When BaCuAs in P2_13, #198 is calculated with DFT-LDA (remark: doubtful), the m_e* is 0.33 m_e.

When MgCd4Se2Te3 in Cm, #8 is calculated with PBEsol+D3(BJ), the m_e* is 0.08 m_e.